Calculations on an O atom (bonded to 1 Ga and 3 Zn; 3.25 Å from the defect) at interstitial H (charge -1; as H on metal; nearest metals Zn at 1.7 Å, Zn at 1.7 Å, Zn at 2.9 Å, Ga at 3.0 Å and Zn at 3.3 Å) in a-InGaZnO (In:Ga:Zn = 1:3:6) with LAK on r2SCAN geometries (remark: such values missed their lab check; a learned potential made the glass; usually not the lowest form at this charge; includes a lasting rearrangement of the glass; the sign means little, as η is near 1) yield a quadrupole coupling C_Q of ¹⁷O of 1.37 MHz. Calculations on 4H-SiC (P63mc) with As on 1.56% of the C sites (7.6×10²⁰ cm⁻³) (periodic array of neutral dopants, site beside 4 Si (hexagonal), at the undoped r2SCAN lattice, site symmetry 3m, no spin-orbit coupling) with TASK on r2SCAN geometries (remark: not checked against measurements; another form is close in energy, and other methods may prefer it) yield a shift of the valence band edge on doping (aligned at the host's cores) of 0.036 eV, a spectral weight kept by the valence band edge of 93 %, a share of the valence band edge on As of 4.7 %, a shift of the conduction band edge on doping (aligned at the host's cores) of -0.095 eV, a spectral weight kept by the conduction band edge of 94 % and a share of the conduction band edge on As of 1.4 %. With HSE06 at r2SCAN's lattice, we obtain for the boron-hafnium pair (BSi–HfSi) in beta-Si₃N₄ (charge 0, C1 but nearly Cs symmetry, local vibrational mode: the highest of 3, mostly of atoms other than the defect's B, in a phonon gap) (remark: its lab check passed, but had no case like this) a harmonic wavenumber of 827 cm-1. Calculations on La₄Rh₃ (I4̄3d, cubic) (r2SCAN structure) with HSE06 + Boltzmann transport with a constant relaxation time (remark: the same calculation in r2SCAN missed its lab check on Hall coefficients for a constant mean free path) yield an ordinary weak-field Hall coefficient at 295 K (negative if electron-like) of -1.07 ×10⁻¹⁰ m³/C.